Computed values

| compound | space group | system | theory | remark | result | measured |
|---|---|---|---|---|---|---|
| cubic Nb4Tc3Pd | Im-3m | - | r²SCAN+rVV10 | - | mean absorption of a small sphere in water from 700 to 1350 nm 4.0 μm² per μm³; mean absorption of a small sphere in water from 400 to 700 nm 7.7 μm² per μm³ | - |
| orthorhombic CeRuC2 | Cmcm | - | PBEsol, Reuss's bound at 300 K | - | Reuss bulk modulus at 300 K by PBEsol 174 GPa | - |
| monoclinic Ge5Sb2Se8 | Cm | - | a switching path (energies and Berry phases in r²SCAN+rVV10) | - | ideal switching field 2.1 MV/cm | - |
| orthorhombic HfPtZn | Cmcm | - | r2SCAN | - | magnetic moment 0.00 μB/atom | - |
| cubic Sr2AlVO6 | Fm-3m | - | r2SCAN | - | magnetic moment 0.00 μB/atom | - |
| zircon-type ThGeO4 | - | - | r2SCAN | - | density 7.09 g/cm³; energy above competing phases -9 meV/atom; cohesive energy 6.55 eV/atom | density = 7.08 g/cm³ (zircon (β), directly measured density) |
| trigonal ordered BSe0.25S0.75 | P3m1 | - | r2SCAN | or more | electron mass in the heaviest direction 50 mₑ | - |
| tetragonal TlSe | I4/mcm | temperature: 300, carriers: electrons, doping: 19 | r2SCAN | - | electronic permittivity, as AMSET was given it 10.7 | - |
| orthorhombic Ba2TiSnO6 | Amm2 | - | r2SCAN | - | formation energy -2.94 eV/atom | - |
| paraelectric SbSI | - | - | r²SCAN+D4 | - | highest vibration at Γ, without the longitudinal shift 327 cm⁻¹; frequency of the strongest Raman line 109 cm⁻¹; scattering efficiency of the strongest Raman line above 50 cm⁻¹ 8476.2 10⁻⁹ per cm and steradian; scattering efficiency of all the Raman lines above 50 cm⁻¹, longitudinal ones aside 21686.3 10⁻⁹ per cm and steradian; share of the strongest Raman line in the area of all above 50 cm⁻¹, longitudinal ones aside 39 % | - |
| rhombohedral CdCl2 | R-3m | - | r²SCAN+D4 | without LO-TO splitting | highest zone-center phonon 230 cm-1 | - |
| tetragonal BeGaAlSe4 | I-4 | - | r2SCAN | - | lattice thermal conductivity in its best direction at 300 K by the Boltzmann equation in r2SCAN 14.80 W/(m K); free path beyond which half of the heat is carried at 300 K by the Boltzmann equation in r2SCAN 116.8 nm; mean lattice thermal conductivity with one isotope of each element at 300 K by the Boltzmann equation in r2SCAN 13.75 W/(m K); share of the heat-carrying phonons' scattering that is by four-phonon collisions at 300 K by the Boltzmann equation in r2SCAN 5 % | - |
| cubic Cu6SnWSe8 | F-43m | - | r2SCAN | - | hole mass in the heaviest direction 0.95 mₑ; holes' distance to the next band at their edge 0.00 eV; electrons' least distance to the next band, among the states near their edge 0.87 eV; holes' least distance to the next band, among the states near their edge 0.00 eV; mean mass of the heavier carrier 0.95 mₑ | - |
| rhombohedral NbReO6 | R3 | - | r2SCAN | - | density 5.70 g/cm³; energy above competing phases 12 meV/atom; cohesive energy 6.05 eV/atom | - |
| tetragonal LaPdSb2 | P4/nmm | - | r2SCAN | - | plasma energy in r2SCAN 3.71 eV; resistivity at 300 K of a square wire 8 nm wide in r2SCAN 94.5 μΩ cm; phonon-limited resistivity at 77 K by Ziman's formula in r2SCAN 24.22 μΩ cm; rise of the phonon-limited resistivity with temperature at 300 K in r2SCAN 0.34 % per K; Drude lifetime of the electrons at 300 K in r2SCAN 3.4 fs; ratio of the highest to the lowest resistivity by direction 5.77 | - |
| hexagonal CaZnOS | P6_3mc | - | r²SCAN+rVV10 | - | formation energy -2.12 eV/atom | - |